{"compound": "Al8PAs3Sb4", "space_group": "C2", "system": "+1.5% uniaxial strain along [010], other dimensions held", "method": "r2SCAN meta-GGA", "hole mass (harmonic mean over directions) [m_e]": 0.243, "energy relative to the unstrained cell [meV/atom]": 1.792, "uniaxial stress, positive in tension [GPa]": 1.497}
{"compound": "C3H5As3O8", "space_group": "Cmc2_1", "method": "DFT-LDA", "volume [Å³/atom]": 11}
{"compound": "magnesium germanium arsenide (MgGeAs2)", "space_group": "I-42d", "system": "(100) in-plane biaxial strain of +1.2%", "method": "DFT (PBEsol)", "volume [Å³/atom]": 25}
{"compound": "strontium hexafluorotitanate (SrTiF6)", "space_group": "R-3m", "method": "MACE-MPA-0 (machine-learned potential)", "volume [Å³/atom]": 14}